Simulation summary

Crystal & Case & Theory & Remark & Hf 4f7/2 core-level binding energy (CLBE, from the surface's pre-adsorption vacuum level, aligned to one measured peak) [eV] \\
\hline
fluorinated (-111) surface of monoclinic HfO2 with 18.3 F atoms per nm² & surface Hf atom (bonded to 4 F and 4 O; 2.2 Å below the adsorbate-free surface's top heavy atom) beside intact adsorbed trisilylamine, adsorption density 0.76 nm⁻² & PBEsol ΔSCF on r2SCAN+rVV10 geometries & its lab check passed, but had no case like this; the surface is metastable, as it has a lower form; its calibration, in a metal, may not carry over; a bond of the surface opens; less sure for a transition metal in a compound & 24.22 \\